crystal, case, method, remark, ΔG(isolated reactants → TS3) at 25 °C with the Si-O bond forming in TS3 [kJ/mol]
F⁻-mediated scission of the Si-Si σ bond in SiH3-SiH3 in water (cluster model of silicon), "1 extra explicit H2O, 1 M etchant, associative mechanism", ωB97M-V/C-PCM//B3LYP-D4, "this method missed its lab check; no saddle was found, so a constrained structure stands in for it; with so few waters the separated reactants lie too high, so the etchant seems too reactive", 43.2